{"compound": "solid In2(C4H10N2O2)(iPr)4 (C4H10N2O2 has SMILES CN([O-])CCN(C)[O-])", "system": "molecular solid, P-1, 2 f.u. per primitive cell, assumed isostructural with the gallium analogue", "method": "rev-vdW-DF2", "remark": "the real compound may be bridged, and far less volatile", "average length of the In–O bonds [Å]": 2.166, "average length of the In–C bonds [Å]": 2.205, "average length of the In–N bonds [Å]": 2.323, "shortest O···H contact between neighbouring molecules [Å]": 2.35, "minimum intermolecular H–H distance [Å]": 2.17, "shortest C···H contact between neighbouring molecules [Å]": 2.78}
{"compound": "In-W-O in the amorphous phase, cation composition In:W = 14:1", "method": "r2SCAN", "remark": "a learned potential made the glass; not checked against measurements", "In–O bond length (mean) [Å]": 2.193, "W–O bond length (mean) [Å]": 1.941, "⟨CN⟩ of In": 5.66, "⟨CN⟩ of W": 5.88, "⟨CN⟩ of O": 3.55}
{"compound": "solid In2(C10H22N2O2)(Me)4 (C10H22N2O2 has SMILES CC(C)(C)N([O-])CCN([O-])C(C)(C)C)", "system": "molecular solid, C2/c, 2 f.u. per primitive cell, assumed isostructural with the gallium analogue", "method": "rev-vdW-DF2", "remark": "the real compound may be bridged, and far less volatile", "average length of the In–O bonds [Å]": 2.150, "average length of the In–C bonds [Å]": 2.175, "average length of the In–N bonds [Å]": 2.332, "shortest C···H contact between neighbouring molecules [Å]": 2.76, "minimum intermolecular H–H distance [Å]": 2.32, "shortest O···C contact between neighbouring molecules [Å]": 3.37}
{"compound": "In-Sb-O in the amorphous phase, cation composition In:Sb = 5:1", "method": "r2SCAN", "remark": "a learned potential made the glass; not checked against measurements", "In–O bond length (mean) [Å]": 2.189, "Sb–O bond length (mean) [Å]": 1.996, "⟨CN⟩ of In": 5.57, "⟨CN⟩ of Sb": 5.92, "⟨CN⟩ of O": 3.38}
{"compound": "In-Sn-O in the amorphous phase, cation composition In:Sn = 1:1", "method": "r2SCAN", "remark": "a learned potential made the glass; not checked against measurements", "In–O bond length (mean) [Å]": 2.194, "Sn–O bond length (mean) [Å]": 2.082, "⟨CN⟩ of In": 5.65, "⟨CN⟩ of Sn": 5.80, "⟨CN⟩ of O": 3.27}